Crystal	Symmetry	System	Method	Remark	Result
trigonal Nb2MoSe2Te4	P3m1, No. 156	S_Se (site 1 of 2), 1 out of 8	rev-vdW-DF2	doubtful: the cells may differ in a second way, such as a distortion that only some of them made, so their differences needn't come from the stated change	density of states within about 0.4 eV of the Fermi level 0.642 states/eV per atom
cubic V2Pd	Fd-3m, No. 227	Cd_Pd, 1 out of 8	WC	-	density of states within about 0.4 eV of the Fermi level 0.971 states/eV per atom
La2Rh3Zn	R-3m	-	GGA-PBEsol	-	density of states within about 0.4 eV of the Fermi level 0.492 states/eV per atom
monoclinic IrBi2O6	Pc, No. 7	Sn_Bi (site 2 of 2), 12.5% Sn-doped	r²SCAN	doubtful: the cells may differ in a second way, such as a distortion that only some of them made, so their differences needn't come from the stated change	density of states within about 0.4 eV of the Fermi level 0.495 states/eV per atom
orthorhombic PdAu	Pmma, No. 51	neutral Pd_Au, 32-atom host supercell	HSE12s	-	density of states within about 0.4 eV of the Fermi level 0.537 states/eV per atom
orthorhombic NiPdAuZn	Pmmm, No. 47	-	r²SCAN	-	density of states within about 0.4 eV of the Fermi level 0.676 states/eV per atom; spin polarisation near the Fermi level -56.48 %; shear modulus (Hill average) 55.32 GPa; Young's modulus (Hill average) 149.6 GPa; largest spin moment on one atom 0.546 μB; Poisson's ratio (Hill average) 0.352
Ti3AuN	Cmcm	-	vdW-DF	-	density of states within about 0.4 eV of the Fermi level 0.795 states/eV per atom
cubic TaFeCoGa	F-43m, No. 216	-	MS2	-	density of states within about 0.4 eV of the Fermi level 0.433 states/eV per atom; spin polarisation near the Fermi level 94.14 %; largest spin moment on one atom 0.804 μB
tetragonal Pt3NiAl4	P4/mmm, No. 123	neutral V_Pt (8-fold site), 32-atom host supercell	GGA-PBEsol	-	density of states within about 0.4 eV of the Fermi level 0.379 states/eV per atom
alpha-tantalum hemicarbide	P-3m1, No. 164	Gd_Ta, 1 out of 18	optB86b-vdW+U	-	density of states within about 0.4 eV of the Fermi level 0.399 states/eV per atom; spin polarisation near the Fermi level -4.59 %; net spin moment of the cell 7.5 μB; largest spin moment on one atom 6.919 μB
Mg3Si2	P4/mbm	-	AM05	-	density of states within about 0.4 eV of the Fermi level 0.290 states/eV per atom
monoclinic Co2Ni2GeSi3	Pm, No. 6	neutral V_Si (next to 4 Co, 2 Ni and 2 Si), 32-atom host supercell	GGA-PBEsol	-	density of states within about 0.4 eV of the Fermi level 0.461 states/eV per atom
monoclinic Ag8In3	C2/m, No. 12	-	r²SCAN	-	density of states within about 0.4 eV of the Fermi level 0.265 states/eV per atom
orthorhombic Sr2AuZn4Ge3	C222, No. 21	-	OFR2	-	density of states within about 0.4 eV of the Fermi level 0.304 states/eV per atom
orthorhombic Mg8Pt2Bi3	Cmmm, No. 65	neutral V_Pt, 26-atom host supercell	LDA	-	density of states within about 0.4 eV of the Fermi level 0.347 states/eV per atom
tetragonal GdMnSi	P4/nmm, No. 129	neutral V_Gd, 24-atom host supercell	HSE	-	density of states within about 0.4 eV of the Fermi level 0.452 states/eV per atom; spin polarisation near the Fermi level 1.12 %; net spin moment of the cell 83.61 μB; largest spin moment on one atom 7.348 μB
cubic InSnBi	F-43m, No. 216	-	SG4	-	density of states within about 0.4 eV of the Fermi level 0.413 states/eV per atom
tetragonal Ta4W5Mo	P4/mmm, No. 123	-	SG4	-	density of states within about 0.4 eV of the Fermi level 0.594 states/eV per atom
Sc2SbBi	P63/mmc	P substituting for Sb, 25% P	WC+SOC	-	density of states within about 0.4 eV of the Fermi level 0.358 states/eV per atom
tetragonal WSi	P4/nmm, No. 129	As_Si, 1 out of 16	LDA	-	density of states within about 0.4 eV of the Fermi level 0.298 states/eV per atom
NiAs-type AlAs	P63/mmc	Zr substituting for Al, 1 in 18	HSE	doubtful	density of states within about 0.4 eV of the Fermi level 0.093 states/eV per atom
cubic Cu3AsS4	P-43m, No. 215	Ru_As, 1 out of 4	r²SCAN	-	density of states within about 0.4 eV of the Fermi level 0.379 states/eV per atom
monoclinic MoNbAs3	C2/m, No. 12	neutral V_As (next to 3 Mo and 1 Nb), 30-atom host supercell	HSE	-	density of states within about 0.4 eV of the Fermi level 0.365 states/eV per atom
MgFeCr4O8	Imm2	neutral Cr vacancy (site 1 of 2), 28-atom cell	r²SCAN	-	density of states within about 0.4 eV of the Fermi level 0.156 states/eV per atom; spin polarisation near the Fermi level -18.45 %; net spin moment of the cell 6.988 μB; largest spin moment on one atom 3.765 μB
orthorhombic RhCo5Ni2	Pmmn, No. 59	-	r²SCAN	-	density of states within about 0.4 eV of the Fermi level 0.710 states/eV per atom; spin polarisation near the Fermi level -63.74 %; largest spin moment on one atom 1.963 μB
Ag4GaSn	C2/m	neutral B interstitial, 24-atom cell	r²SCAN	-	density of states within about 0.4 eV of the Fermi level 0.286 states/eV per atom
trigonal Ca3CuIn3Si2	P31m, No. 157	neutral Si_In, 27-atom host supercell	LDA	-	density of states within about 0.4 eV of the Fermi level 0.310 states/eV per atom
Zr5NiSb3	P63/mcm	Sc substituting for Zr (8-fold site), 1 in 20	GGA-PBEsol	-	density of states within about 0.4 eV of the Fermi level 0.670 states/eV per atom
cubic VPdNi4	F-43m, No. 216	-	GGA-PBEsol	doubtful: the average over energy may be far from the value at the Fermi level itself, and can even change the other way	density of states within about 0.4 eV of the Fermi level 1.018 states/eV per atom
monoclinic titanium (Ti)	C2/m, No. 12	Ta_Ti (site 1 of 2), 1 out of 36	HSE	-	density of states within about 0.4 eV of the Fermi level 0.762 states/eV per atom
SrIrZnO5	C2/c	neutral O vacancy (site 2 of 3), 32-atom cell	r2SCAN+D3(BJ)	doubtful: the cells may be in different spin or electronic states, so their differences needn't come from the stated change	density of states within about 0.4 eV of the Fermi level 0.285 states/eV per atom; spin polarisation near the Fermi level -47.99 %; net spin moment of the cell 7.994 μB; largest spin moment on one atom 1.140 μB
trigonal Sc3Zr3MnAs2	P31m, No. 157	Na_Zr, 1 out of 9	GGA-PBEsol	-	density of states within about 0.4 eV of the Fermi level 1.000 states/eV per atom